Simulation summary

Formula	System	Theory	Remark	Quadrupole coupling C_Q of ⁶⁷Zn [MHz]
amorphous InGaZnO4 of low density (5.53 g/cm³)	Zn atom (bonded to 4 O; 3.62 Å from the defect) at an O vacancy (charge 0; the missing O was bonded to 1 In, 1 Ga and 2 Zn; nearest metals In at 1.9 Å, Zn at 2.0 Å, Zn at 2.2 Å, Ga at 2.3 Å and Zn at 3.6 Å)	LAK on r2SCAN geometries	such values missed their lab check; a learned potential made the glass	21.7